DFT results

At the RPBE at r2SCAN's lattice level, a carbon monovacancy complexed with a hydrogen interstitial defect in 4H-SiC (4H polytype, charge -1, C1 symmetry, local vibrational mode: the 2nd highest of 2, a bend or wag of H across its bonds to Si and Si) shows an ω_harm (96-site cell) of 1030 cm⁻¹. At the DD-PBE0 level, N on O's site in amorphous In-Ga-Zn oxide (In:Ga:Zn = 1:2:1) (at an O site originally bonded to Ga at 1.82 Å, Ga at 1.85 Å, Ga at 2.09 Å, Fermi level at the conduction band minimum, against ½N2 and ½O2) (remark: a learned potential made the glass; not checked against measurements, and a related check on crystals missed; a single hole may be bound too weakly; one site in one model; includes a lasting rearrangement of the glass) shows an E_form, charge state 0 of 4.38 eV. According to r2SCAN+rVV10, a short-circuited SrRuO₃/BaTiO₃/SrRuO₃ (001) capacitor with a tetragonal P4mm film and RuO₂-terminated electrodes (17 cation planes thick, ending in BaO, cubic perovskite SrRuO3 strained to fit the film, abrupt single-domain model, with Pb in place of all the outermost cations at its top interface, polarized toward the top interface, planes counted from the interface that the polarization points away from) (remark: not checked against measurements) has an out-of-plane polar shift between the cation and anion sublattices at cation layer 1 of 0.04 Å, an out-of-plane polar shift between the cation and anion sublattices at cation layer 2 of 0.08 Å, an out-of-plane polar shift between the cation and anion sublattices at cation layer 3 of 0.08 Å, an out-of-plane polar shift between the cation and anion sublattices at cation layer 4 of 0.09 Å, an out-of-plane polar shift between the cation and anion sublattices at cation layer 5 of 0.07 Å and an out-of-plane polar shift between the cation and anion sublattices at cation layer 6 of 0.09 Å. At the ωB97M-V//ωB97X-D3(BJ) level, the gas-phase dissociation Ni(C2Me2)(CO)2⁻ → Ni(CO)2⁻ + MeC≡CMe (C2Me2: 2-butyne) (remark: not checked against measurements; the double hybrid and the other functionals disagree; more diffuse functions might bind the anion more; the ion is at best metastable) shows an energy change on dissociation at 0 K of 0.93 eV. According to r²SCAN, an O atom (bonded to 2 In and 1 Ga; 3.03 Å from the defect) at interstitial H (charge -1; as H on metal; nearest metals In at 1.9 Å, In at 2.0 Å, Ga at 2.8 Å, Ga at 3.0 Å and In at 3.1 Å) in amorphous oxide with a metal composition of In:Ga:Zn = 10:1:1 (remark: not checked against measurements; a learned potential made the glass; usually not the lowest form at this charge; without the cell's charged background, about 0.2 eV higher per unit of positive charge; with the core hole its sign may differ) has an O 1s XPS binding energy shift (initial-state approximation) referenced to the mean of all O sites in the defect-free film of -0.14 eV and an initial-state ΔBE(O 1s) vs. the same atom without the defect of 0.00 eV. According to PBEsol on rescaled r2SCAN geometries, a freestanding [110]-oriented nanowire, 0.62 nm in diameter, of cobalt silicide (CoSi₂) (space group Fm-3m) (9-atom Co₃Si₆ repeat unit, axial transport at 300 K) (remark: not checked against measurements; functionals differ widely on its moments; the k-mesh may miscount a channel) has a ballistic Landauer conductance at μ − EF = -0.2 eV of 2.69 G₀, a ballistic Landauer conductance at μ − EF = -0.1 eV of 3.08 G₀, a ballistic Landauer conductance at μ − EF = +0.1 eV of 3.84 G₀ and a ballistic Landauer conductance at μ − EF = +0.2 eV of 3.38 G₀. At the one-shot HSE06 on r2SCAN+rVV10 orbitals and geometries level, an unsupported (001) slab of rutile TiO₂ (space group P42/mnm) containing 10 cation layers (after in-plane lattice relaxation, areas referred to the as-cut slab, bare surfaces) (remark: not checked against measurements; the k-mesh can miss a band edge) shows an average ionization potential of the two surfaces of 6.99 eV. According to optB86b-vdW on r2SCAN geometries, interstitial Ni in MoN (space group Pnma) (remark: not checked against measurements; the perfect host can distort, which makes this less sure) has an E_sol(Ni) vs. bulk Ni of 4.44 eV. At the r2SCAN+rVV10 with PBEsol's Born charges and ε∞ level, a (001) superlattice of anatase TiO2 and ZrO2 (2 and 2 cation planes in turn, stress-free, space group P21/m, the ideal anatase cell's axes a ≤ b, single domain at 0 K and fixed strain) (remark: this method missed its lab check) shows an average static dielectric constant of 26.4, an out-of-plane static dielectric constant of 18.2, a static dielectric constant along a of 38.5, a static permittivity in the b direction of 22.3 and a static permittivity εc of 18.6. According to CCSD(T)//ωB97X-D3(BJ), the gas-phase dissociative ionization e⁻ + IrOCl2 → IrOCl + Cl⁺ + 2 e⁻ (remark: not checked against measurements; some of this molecule's thresholds have a large triples correction; spin-contaminated) has a reaction threshold energy from thermochemistry at 0 K of 15.66 eV. According to harmonic transition-state theory on r2SCAN+rVV10//rev-vdW-DF2, the surface reaction Rh(CH₃CH(CH₂)CH₃)Cl₂(ads) → RhCl₂(ads) + CH₃CH(CH₂)CH₃(ads) on RhAl(110) with mixed Al/Rh termination (remark: the same calculation in rev-vdW-DF2 missed its lab check on barriers) has a log10 of the rate constant of the forward reaction in s⁻¹ at 200 °C of 4.9, a log10 of the rate constant of the forward reaction in s⁻¹ at 300 °C of 6.3, a log10 of the rate constant of the forward reaction in s⁻¹ at 400 °C of 7.3 and a log10 of the reverse rate constant in s⁻¹ at 300 °C, per site at unit coverages of 4.2. According to r²SCAN, a Ga atom (bonded to 4 O; 3.65 Å from the defect) at an O vacancy holding one H (charge -1; as H on metal; the missing O was bonded to 3 Ga; nearest metals Ga at 2.1 Å, Ga at 2.2 Å, Ga at 2.3 Å, Ga at 3.1 Å and Ga at 3.7 Å) in amorphous In-Ga oxide (In:Ga = 1:5) (remark: such values missed their lab check; a learned potential made the glass; metals trap two of the electrons, and in HSE06 such forms are almost never as stable as charge +1; includes a lasting rearrangement of the glass) has a quadrupole interaction constant C_Q of the ⁷¹Ga nucleus of -16.8 MHz and an EFG asymmetry parameter η of 0.79. According to PBE0-D3(BJ), the gas-phase reaction MoO2(NMe2)2 → MoO2H(NMe2) + MeN=CH2 has an imaginary frequency of the transition state (absolute value) of 248 cm⁻¹, a TS C-H bond distance (cleaving bond) of 1.782 Å, a TS Mo-N bond distance (cleaving bond) of 2.288 Å and a d(Mo-H) of the forming bond in the transition state of 1.793 Å. At the rev-vdW-DF2//r2SCAN+rVV10 level, the etch step (*Ge)SiF3 + HF(g) → *GeH + SiF4(g) (HF breaking the last Si-Ge back bond; once the site has reacted with 2 HF) on Si₀.₅Ge₀.₅(100)-(2×1), with one H on each dimer atom (Si site with initial d(Si–F) = 1.58, 1.59, 1.59 Å and d(Si–Ge) = 2.37 Å, 1.22 nm² supercell) (remark: not checked against measurements; one random arrangement of the alloy) shows an adsorption energy of the reactant in the initial state, negative when bound of -0.23 eV, an energy of the separated products relative to the separated reactants of -1.20 eV, a reaction energy to the adsorbed products, referenced to the separated reactants, excluding desorption of -1.42 eV and an E_des(product) of 0.22 eV. According to r2SCAN+rVV10, the reaction [C2H5S]* + MoCl5 → Cl* + [C2H5S]MoCl4 at a full inhibitor layer of ethanethiol (bound by EtSH → C2H5S* + ½ H2; 6.1 per nm²) on bare W(110) (1.48 nm² cell) has a d(Mo–S) of the reacting pair at the TS of 2.62 Å, a d(Mo–Cl) of the reacting pair at the TS of 2.97 Å and a d(Cl–W) of the reacting pair at the TS of 2.44 Å. According to ωB97M-V//ωB97X-D3(BJ), gaseous CH2=CF (name: 1-fluorovinyl radical) has a C 2p weight in the excess-electron MO of the relaxed anion of 55 %, a C 2s weight in the excess-electron MO of the relaxed anion of 23 %, a F 2p weight in the excess-electron MO of the relaxed anion of 11 %, a H 1s weight in the excess-electron MO of the relaxed anion of 6 %, a residual weight of the relaxed anion's extra-electron orbital after projecting out the occupied free-atom shells of 6 % and a root-mean-square (RMS) radius of the orbital occupied by the extra electron in the geometry-optimized anion of 1.4 Å. According to r2SCAN ΔSCF, nitrogen-site oxygen complexed with nitrogen-site oxygen in w-AlN (charge -2, atom: O with 3 Al at 1.72 to 1.84 Å, part of the defect) (remark: such values missed their lab check) has an O 1s BE shift referenced to the oxygen-on-nitrogen defect with charge +1 of -4.62 eV, an initial-state component of the O 1s XPS chemical shift, referenced to oxygen substituting for nitrogen in the +1 charge state of -4.61 eV and a core-hole screening contribution to the O 1s binding-energy shift with respect to substitutional O_N with charge +1 of -0.01 eV. At the PBEsol level, Fe (space group Im-3m) (in shear on (110) along [1-10], other stresses relaxed) (remark: this method missed its lab check; functionals differ widely for this metal) shows a theoretical shear strength at the first true-stress peak of 11.0 GPa and a normalized ideal shear strength τ_max/G of 0.141. At the RPBE + dilute-defect thermodynamics with r2SCAN vibrations level, an aluminum monovacancy in Al-Re compound Al₆Re (space group Cmcm) (special position of multiplicity 8 on a ..m mirror plane) (remark: the same calculation in r2SCAN missed its lab check on diffusion in compounds) shows a log₁₀ of the thermal-equilibrium defect concentration per lattice site at 400 °C at exact stoichiometry of -15.8, a log10 of the equilibrium defect concentration per lattice site at 400 °C with 0.2 at.% excess Al of -16.8 and a log10 of the equilibrium defect concentration per lattice site at 400 °C with 0.2 at.% excess Re of -14.4. According to r2SCAN+rVV10, tetragonal (P42/nmc) ZrO₂ doped with 6.25 at.% Si (cation basis) (lattice-matched to the polar phase's (001) plane under +2% biaxial strain, own minimum-energy orientation, cation disorder from a single Zr₃₀Si₂O₆₄ SQS) (remark: the tetragonal cell is distorted, and is tetragonal only on average) has a mean qB(Si) of 3.31 e, a mean qB(Zr) of 2.69 e and a mean qB(O) of -1.36 e. According to r2SCAN + Boltzmann transport with a constant mean free path, ScRu3C (space group Pm-3m) (r2SCAN structure) (remark: not checked against measurements) has a transverse ordinary magnetoresistance Δρ/ρ0 (three-axis mean, B × mean free path = 100 T·nm) of 0.55 %, a transverse ordinary magnetoresistance Δρ/ρ0 (three-axis mean, B × mean free path = 1000 T·nm) of 27 %, an orbital magnetoresistance with field parallel to current (average of three axes, B times mean free path = 100 T nm) of 0.062 % and an orbital magnetoresistance with field parallel to current (average of three axes, B times mean free path = 1000 T nm) of 0.97 %. At the r2SCAN+rVV10 level, NaCl-type Al₀.₈₃Sc₀.₁₇N with Lu substituting 16.7% of the cations (0 GPa, Al₃₂Sc₈Lu₈N₄₈ quasirandom supercell, single configuration) (remark: not checked against measurements) shows an a of 4.269 Å. At the r2SCAN + harmonic transition-state theory level, Hᵢ diffusion in zirconium boride (ZrB₂) (space group P6/mmm) (over-barrier hopping only, direction not stated) (remark: not checked against measurements) shows a diffusion coefficient ratio D(²H)/D(¹H) at 100 °C of 0.67, a diffusion coefficient ratio D(²H)/D(¹H) at 400 °C of 0.72 and a diffusion coefficient ratio D(²H)/D(¹H) at 800 °C of 0.72. According to r²SCAN, an O atom (bonded to 2 In and 2 Ga; 2.59 Å from the defect) at interstitial H (charge -1; as a hydroxyl; nearest metals Ga at 2.3 Å, Ga at 2.6 Å, Ga at 2.7 Å, In at 2.8 Å and Ga at 3.1 Å) in amorphous In-Ga oxide (In:Ga = 1:2) (remark: such values missed their lab check; a learned potential made the glass; metals trap two of the electrons, and in HSE06 such forms are almost never as stable as charge +1; includes a lasting rearrangement of the glass) has a ¹⁷O quadrupole coupling C_Q (eQV_zz/h) of -3.70 MHz and an EFG asymmetry parameter η of 0.34. At the r2SCAN+rVV10 level, the reaction C3H7Cl2OSi* + H2O → C3H8Cl2OSi + OH* at a full inhibitor layer of trichloro(propyl)silane (bound by Si(nPr)Cl3 + H* → SiC3H7Cl2* + HCl; 2.5 per nm²) on amorphous HfO₂ surface bearing 6.7 OH groups per nm² (A = 1.19 nm² per cell) (remark: one patch of a glass that a learned potential made) shows a zero-point vibrational energy (ZPVE) correction to the transition-state energy vs separated reactants of 0.04 eV. At the HSE06 on r2SCAN geometries level, an O atom (bonded to 4 In; 3.99 Å from the defect) at an O vacancy holding two H (charge 0; as two H on metals; the missing O was bonded to 3 In and 1 Zn; nearest metals In at 1.9 Å, In at 2.5 Å, In at 2.5 Å, Zn at 2.6 Å and In at 3.6 Å) in amorphous In-Ga-Zn oxide (In:Ga:Zn = 5:1:3) (remark: such values missed their lab check; a learned potential made the glass; the sign means little, as η is near 1) shows a ¹⁷O quadrupole coupling C_Q (eQV_zz/h) of 3.28 MHz. According to HSE06, palladium zinc phosphide (Pd₅ZnP) (space group P4/mmm) (remark: not checked against measurements) has an AFS (sum of spin-up and spin-down) of 19.2 Å⁻², a ⟨vF⟩ of 8.10 ×10⁵ m/s and a N(EF) of 0.227 states/(eV atom). According to transition-state theory on optB88-vdW//r2SCAN+rVV10, RuO4 adsorbed on a full inhibitor layer of acetylacetone (enol) (bound by Hacac → C5H7O2* + ½ H2; 2.5 per nm²), less one molecule per cell, on Ru (0001), bare (surface cell area 1.57 nm², p = 10 Pa) (remark: not checked against measurements; with estimated vibrations) has a log10(θ) at adsorption-desorption equilibrium for the intact molecule, 250 °C, reactions ignored of 0.0. At the PBEsol level, the Σ37 (610)[001] symmetric tilt grain boundary in fcc Al (remark: not checked against measurements) shows a separation energy of 1.75 J/m2. At the B3LYP-D4/C-PCM level, the second intermediate in the aqueous cleavage of the Si-N bond of SiF3-N(SiH3)2 (a cluster model of silicon nitride) by F⁻ with NH4⁺ (3 further explicit waters, etchant at 1 mol/L, its parts already together, associative path; at this point: adduct) shows a Si-N bond distance (bond to the leaving group) of 1.813 Å, a length of the new Si-O bond of 1.948 Å and a ∠(new bond, bond to LG) of 88 degrees. At the ωB97X-D3(BJ) level, gaseous NFCl2⁺ (doublet, cation of: dichlorofluoroamine) shows a vibrational zero-point energy of 0.232 eV. According to rev-vdW-DF2, the elementary step cyclo[CH(O)CH₂CHCHCHCH₂CH₂CH]* → cyclo[CH₂CH₂CHCHCH₂CHCHCH]* + O* on the Cu(111) surface has a stretched O-C bond length in the TS geometry (bond breaking) of 2.04 Å, an absolute value of the transition-state imaginary frequency, frozen slab of 436 cm⁻¹, a Bader charge on the adsorbate in the transition state (net) of -1.11 e and a change in forward activation energy on including zero-point energy of -0.06 eV.